Calculated properties

When V2Ru5SiB2 (P4/mbm) is calculated with r²SCAN, the vanadium 3d occupation number per atom is 3.7, the V 3d-band center vs. EF (occupied states) is -2.10 eV, the ruthenium 4d occupation number per atom is 7.3, the Ru 4d-band center vs. EF (occupied states) is -3.20 eV, the silicon 3p occupation number per atom is 2.7 and the Si 3p-band center vs. EF (occupied states) is -4.55 eV.
We ran r²SCAN+U+rVV10 on Cl6 Cs1 Fe1 Sb1 (C2) and found that its distance to the convex hull is 66 meV/atom, its volumetric mass density is 2.92 g/cm3 and its E_form (SOC) is -1.343 eV per atom.
We ran r²SCAN on Sr2Mg3Zn4Al intermetallic (P-4m2) and found that its unscreened Drude plasma energy is 4.94 eV, its minimum unscreened plasma energy over polarizations is 3.54 eV, its ħω of the lowest plasmon is 10.92 eV, its quasi-static Q_LSPR (−ε1/ε2) at 633 nm is 0.83, its opaque-surface solar absorptance α_sol is 29 % and its visible light transmittance of a 10 nm film is 37 %.
We ran r²SCAN on Ti6GaGe (titanium gallium germanide) (P-6m2) and found that its unscreened Drude plasma energy is 2.43 eV, its minimum unscreened plasma energy over polarizations is 2.17 eV, its ħω of the lowest plasmon is 16.60 eV, its opaque-surface solar absorptance α_sol is 42 %, its visible light transmittance of a 10 nm film is 21 % and its hyperbolic window width is 0.00 eV.
We ran r²SCAN on CaMgAg2Sb2 (calcium magnesium silver antimonide) (Pm) and found that its theoretical band gap is 0.0 eV.
We ran r²SCAN+U on La3CeO6 (lanthanum cerium oxide) (R-3) and found that its B/G is 2.80, its longitudinal wave speed cL is 5.44 km s⁻¹, its S-wave velocity VS is 2.67 km s⁻¹, its average sound velocity is 3.00 km s⁻¹, its TD is 339 K and its minimum lattice thermal conductivity κ_min is 0.86 W/mK.
When Rb2PtCl4 (rubidium tetrachloroplatinate(II)) (P4/mmm) is calculated with r²SCAN + SOC, the magnitude of the valence-band spin splitting is 0.00 meV, the spin-splitting coefficient αVB is 0.00 eV Å, the spin-orbit-induced spin splitting in the conduction band is 0.00 meV and the coefficient α of the linear-in-k spin splitting in the conduction band is 0.00 eV Å.
We ran r²SCAN on Mg2UO2(PO4)2 (C2/m) and found that its theoretical lowest direct bandgap including spin-orbit interaction is 2.02 eV.
When TlCm5Se8 (I-4) is calculated with r²SCAN+rVV10, the E_form is -1.9 eV per atom.
When C4H8ClF2NO2 (P21/c) is calculated with r²SCAN+rVV10, the VB1–VB2 splitting is 0.00 eV.
We ran r²SCAN on Ag2 Eu1 S4 Si1 (I222) and found that its spontaneous magnetization is 0.47 T.
When Sn4As3Se (Cmmm) is calculated with r²SCAN+rVV10, the minimum Sn–As interatomic distance is 2.83 Å and the minimum Sn–Se interatomic distance is 2.93 Å.
When NbNi4Zn3 intermetallic (R-3m) is calculated with r²SCAN, the density of states at the Fermi energy is 0.61 per eV per atom.
When Mg5Hg3 intermetallic (P63/mcm) is calculated with r²SCAN, the R at λ = 450 nm is 80 %, the R at λ = 550 nm is 79 %, the R at λ = 633 nm is 79 % and the R at λ = 650 nm is 79 %.
We ran r²SCAN+rVV10 on Ba3 Ge1 S5 (I4/mcm) and found that its electron effective mass is 0.61 m₀.
We ran HSE06 on LaAlH6 (lanthanum aluminum hydride) (R-3m) and found that its theoretical Eg^dir is 4.03 eV and its theoretical electronic band gap Eg with SOC included is 3.36 eV.